{"formula": "Mn2CuNaO6", "sg": "Cmcm", "xc": "r2SCAN+rVV10", "crystallographic density D_x [g/cm^3]": 4.64, "ΔE vs. competing phases [meV atom⁻¹]": 61, "atomisation energy per atom [eV/atom]": 4.61}
{"formula": "Be2MoNb3B2", "sg": "Pmm2", "xc": "r2SCAN", "crystallographic density D_x [g/cm^3]": 7.25, "atomisation energy per atom [eV/atom]": 6.14, "total DOS at the Fermi energy [per eV per atom]": 0.26}
{"formula": "RbPbLu4Te4", "sg": "P-3m1", "xc": "r2SCAN", "crystallographic density D_x [g/cm^3]": 7.90, "ΔE vs. competing phases [meV atom⁻¹]": 109, "atomisation energy per atom [eV/atom]": 4.19, "total DOS at the Fermi energy [per eV per atom]": 0.46}
{"formula": "Be2CoW2", "sg": "Immm", "xc": "r2SCAN", "crystallographic density D_x [g/cm^3]": 13.36, "ΔE vs. competing phases [meV atom⁻¹]": 71, "atomisation energy per atom [eV/atom]": 5.77, "total DOS at the Fermi energy [per eV per atom]": 0.44}
{"formula": "Os2ThSi2", "sg": "I4/mmm", "xc": "r2SCAN+rVV10", "crystallographic density D_x [g/cm^3]": 12.85, "atomisation energy per atom [eV/atom]": 7.47, "total DOS at the Fermi energy [per eV per atom]": 0.495}
{"formula": "crednerite (MnCuO2)", "measured": "density = 5.49 g/cm³ (crednerite, calculated from cell)", "xc": "r2SCAN+U+rVV10", "crystallographic density D_x [g/cm^3]": 5.47, "ΔE vs. competing phases [meV atom⁻¹]": -21}
{"formula": "Nd3CNCl2", "sg": "Cm", "xc": "r2SCAN+rVV10", "crystallographic density D_x [g/cm^3]": 5.71}
{"formula": "rubidium tantalate", "sg": "P4mm", "xc": "r2SCAN", "crystallographic density D_x [g/cm^3]": 6.44, "ΔE vs. competing phases [meV atom⁻¹]": 25, "atomisation energy per atom [eV/atom]": 6.27}
{"formula": "Ta2FeSe6", "sg": "P63/mcm", "xc": "r2SCAN+rVV10", "crystallographic density D_x [g/cm^3]": 7.73, "ΔE vs. competing phases [meV atom⁻¹]": 26, "atomisation energy per atom [eV/atom]": 4.91}
{"formula": "double perovskite OsYBa2O6", "xc": "r2SCAN", "crystallographic density D_x [g/cm^3]": 7.36, "ΔE vs. competing phases [meV atom⁻¹]": -101, "atomisation energy per atom [eV/atom]": 6.11}
{"formula": "α-quartz silicon(IV) oxide", "measured": "density = 2.65 g/cm³ (β-quartz (low-temperature form, trigonal), 293 K), cohesive energy = 6.3861 eV per atom (α-quartz, 0 K)", "xc": "PBE", "crystallographic density D_x [g/cm^3]": 2.49, "ΔE vs. competing phases [meV atom⁻¹]": 10, "atomisation energy per atom [eV/atom]": 6.38}
{"formula": "CsHoZnTe3", "sg": "Cmcm", "measured": "density = 5.847 g/cm³ (orthorhombic, 153 K, calculated from X-ray cell)", "xc": "PBE", "crystallographic density D_x [g/cm^3]": 5.52, "ΔE vs. competing phases [meV atom⁻¹]": -26}
{"formula": "La2GeI2", "sg": "R-3m", "xc": "PBE", "crystallographic density D_x [g/cm^3]": 4.88, "ΔE vs. competing phases [meV atom⁻¹]": -21, "atomisation energy per atom [eV/atom]": 4.27}
{"formula": "CoTlLiS2", "sg": "I-4m2", "xc": "r2SCAN", "crystallographic density D_x [g/cm^3]": 5.54, "ΔE vs. competing phases [meV atom⁻¹]": 40, "atomisation energy per atom [eV/atom]": 3.61}
{"formula": "strontium oxyorthosilicate", "sg": "I4/mcm", "xc": "PBE", "crystallographic density D_x [g/cm^3]": 4.69, "ΔE vs. competing phases [meV atom⁻¹]": 20, "atomisation energy per atom [eV/atom]": 5.71}
{"formula": "BeAgAsO4", "sg": "R-3m", "xc": "r2SCAN+rVV10", "crystallographic density D_x [g/cm^3]": 4.73, "ΔE vs. competing phases [meV atom⁻¹]": 71, "atomisation energy per atom [eV/atom]": 4.65}
{"formula": "Ca2AsF", "sg": "Pmmn", "xc": "r2SCAN", "crystallographic density D_x [g/cm^3]": 3.25, "ΔE vs. competing phases [meV atom⁻¹]": 34, "atomisation energy per atom [eV/atom]": 4.40}
{"formula": "CsAlTiO4", "sg": "C2/m", "xc": "PBEsol", "crystallographic density D_x [g/cm^3]": 3.51}
{"formula": "Mn3RbO6", "sg": "P2/m", "xc": "r2SCAN", "crystallographic density D_x [g/cm^3]": 4.38, "ΔE vs. competing phases [meV atom⁻¹]": 74, "atomisation energy per atom [eV/atom]": 4.75}
{"formula": "ZrB", "sg": "R-3m", "measured": "ZrB (NaCl type, Fm-3m): density = 6.5 g/cm³", "xc": "PBE", "crystallographic density D_x [g/cm^3]": 6.09, "ΔE vs. competing phases [meV atom⁻¹]": 32, "atomisation energy per atom [eV/atom]": 6.95, "total DOS at the Fermi energy [per eV per atom]": 0.33}
{"formula": "tungstic oxide", "sg": "Cmcm", "measured": "WO3 (P21/c): density = 7.16 g/cm³ (crystalline, approximate), cohesive energy = 2439.8 kJ/mol (enthalpy of atomisation at 298.15 K)", "xc": "r2SCAN+rVV10", "crystallographic density D_x [g/cm^3]": 7.12, "atomisation energy per atom [eV/atom]": 6.47, "total DOS at the Fermi energy [per eV per atom]": 0.101}
{"formula": "LuC", "sg": "Pm-3m", "xc": "r2SCAN", "crystallographic density D_x [g/cm^3]": 8.45, "ΔE vs. competing phases [meV atom⁻¹]": 1352, "atomisation energy per atom [eV/atom]": 5.13, "total DOS at the Fermi energy [per eV per atom]": 0.71}
{"formula": "Hf4CdIn2", "sg": "Cmmm", "xc": "r2SCAN", "crystallographic density D_x [g/cm^3]": 11.76, "ΔE vs. competing phases [meV atom⁻¹]": 37, "atomisation energy per atom [eV/atom]": 4.63, "total DOS at the Fermi energy [per eV per atom]": 0.59}
{"formula": "Be2Yb", "sg": "Fd-3m", "xc": "r2SCAN", "crystallographic density D_x [g/cm^3]": 7.26, "ΔE vs. competing phases [meV atom⁻¹]": 225, "atomisation energy per atom [eV/atom]": 3.10, "total DOS at the Fermi energy [per eV per atom]": 0.86}